DFT results

At the LDA level, a bilayer of GaSe-type GaInS2 (S-In-Ga-S from the bottom) on GaSe-type GaInS2 (S-Ga-In-S from the bottom) sliding from AbbA BaaB to AbbA CbbC stacking (sites lettered from the bottom, anions in capitals) (remark: not checked against measurements) shows an in-plane lattice constant held at the single-layer value of 3.660 angstrom, a sliding barrier out of AbbA BaaB stacking of 16.71 meV per unit cell, a sliding barrier per area (out of AbbA BaaB stacking) of 1.440 meV/Å², an energy barrier for interlayer sliding away from AbbA CbbC stacking of 10.88 meV per unit cell and a peak interlayer shear stress (out of AbbA BaaB stacking) of 305 MPa. According to r2SCAN+rVV10, the ZrSSe/ZrS2 heterobilayer (ZrSSe on top, ordered Se-Zr-S from the bottom) under interlayer sliding from AbC AbC to AbC BcA stacking (atomic planes listed from the bottom, A/B/C for anions, layers strained to share one in-plane unit cell) (remark: not checked against measurements) has an a-axis lattice constant of 3.704 angstrom, a ZrS2 layer strain (biaxial) of 0.74 %, an equibiaxial strain of the ZrSSe layer, stacked Se-Zr-S from the bottom of -0.78 %, a magnitude of the electrostatic potential drop across a lone ZrSSe layer on this lattice of 0.057 V, a change in the electrostatic potential step (top vacuum minus bottom vacuum) of 37.3 mV and a switchable 2D sheet polarization (half the size of the change in dipole per area normal to the plane) of 0.165 pC/m. According to optB86b-vdW, the HfSSe/ZrS2 heterobilayer (HfSSe on top, ordered S-Hf-Se from the bottom) under interlayer sliding from AbC AbC to AbC BcA stacking (atomic planes listed from the bottom, A/B/C for anions, layers strained to share one in-plane unit cell) (remark: not checked against measurements) has an a-axis lattice constant of 3.662 angstrom, a change in the electrostatic potential step (top vacuum minus bottom vacuum) of -22.2 mV and a switchable 2D sheet polarization (half the size of the change in dipole per area normal to the plane) of 0.098 pC/m. At the optB86b-vdW level, parallel-aligned 2L GaSe under interlayer sliding from AbbA-BccB to AbbA-CaaC stacking (strain: -4% biaxial, stacking order: bottom → top, anions: uppercase) (remark: not checked against measurements) shows a strained lattice constant a (fixed at the isolated layer's value at this strain) of 3.622 angstrom, a change in the electrostatic potential step (top vacuum minus bottom vacuum) of 40.8 mV, a switchable 2D sheet polarization (half the size of the change in dipole per area normal to the plane) of 0.181 pC/m, a second-order 2D elastic constant C11 of a single sheet of 96.9 N/m and a second-order 2D elastic constant C12 of a single sheet of 28.1 N/m.